| formula | space group | system | method | electronic DOS in a window of about ±0.2 eV centered on the Fermi energy [states/eV per atom] |
|---|---|---|---|---|
| Ca2Cu3Si | #166 | on the lattice of Ca2Ir3Si | vdW-DF2 | 0.418 |